Calculated properties

## GaRu4Hf3 in Pmmm
DFT-r2SCAN results
N_5d(EF) of Hf in states/(eV·Hf atom): 0.22
N_4d(EF) of Ru in states/(eV·Ru atom): 0.25
N_4s(EF) of Ga in states/(eV·Ga atom): 0.026
N_4p(EF) of Ga in states/(eV·Ga atom): 0.21

## RhRuY2 in P4/mmm
DFT-r2SCAN results
N_4d(EF) of Y in states/(eV·Y atom): 0.31
N_4d(EF) of Ru in states/(eV·Ru atom): 0.44
N_4d(EF) of Rh in states/(eV·Rh atom): 0.27